When a lone Pt atom adsorbed on Ag(111) with both in-plane lattice constants expanded by 3% is calculated with r2SCAN+rVV10 (remark: this method missed its lab check on metal adatoms), the adsorption energy referenced to the isolated gas-phase atom (negative if bound) is -4.145 eV. We ran rev-vdW-DF2 on r2SCAN+rVV10 geometries on one Ne atom in amorphous Zr2Al2O7 (at one cell's bottleneck, in a ring of 4 Al, 1 Zr and 5 O atoms, centred 1.46 Å from the nearest atom of the undisturbed glass, closest contact Ne to O 2.18 Å) (remark: not checked against measurements; a learned potential made the glass; bonds of the glass change) and found that its bottleneck energy of the easiest permeation path through the glass, relative to the permeant in vacuum is 3.05 eV and its percolation barrier for diffusion through the glass, measured from the deepest site is 2.60 eV.